{"compound": "Ti2Co4AgAl(1 0 0) slab", "space_group": "Cmmm", "system": "6.0 Å thick layer", "method": "DFT-PBEsol", "mean nearest-neighbor separation [Å]": 2.406, "distance between the top and bottom atomic planes of the slab [Å]": 5.146, "closest atom–atom distance [Å]": 2.323}
{"compound": "MoGeSi", "space_group": "I4mm", "method": "PET-OMAD-S (machine-learned potential)", "formation energy from the elements [eV per atom]": -0.40}
{"compound": "GaAl2P2As(0 1 0) slab", "space_group": "Imm2", "system": "7.8 Å thick layer", "method": "HSE06@PBE", "calculated minimum direct band gap [eV]": 2.455}
{"compound": "CdZnSSe(11-20) slab", "space_group": "P3m1", "system": "8.2 Å thick layer", "method": "HSE06@PBE", "EA [eV]": 3.89}
{"compound": "NaBiS2", "space_group": "R-3m", "system": "As substitutional on S, 1 in every 14 substituted", "method": "DFT-PBEsol", "remark": "doubtful: the moment doesn't fit the electron count, so bands are partly filled on this k-mesh", "M_tot per cell [μ_B]": 0.621, "highest spin moment of any atom [μ_B]": 0.104}
{"compound": "LuCoMnSi2", "space_group": "I-4m2", "system": "neutral Co-on-Lu antisite defect, pure-element reservoirs, 25-atom supercell", "method": "DFT-PBE", "remark": "doubtful", "defect formation enthalpy ΔHf [eV]": 3.67}
{"compound": "Cu2O", "space_group": "Pn-3m", "system": "(111) surface, 4.9 Å film", "method": "DFT-PBEsol", "mean nearest-neighbor separation [Å]": 1.823, "distance between the top and bottom atomic planes of the slab [Å]": 3.936, "closest atom–atom distance [Å]": 1.803}
{"compound": "In2PAs(11-20) slab", "space_group": "R3m", "system": "6.4 Å thick layer", "method": "MACE-MPA-0+D3(BJ) (machine-learned potential)", "surface energy per unit area [J m⁻²]": 0.72}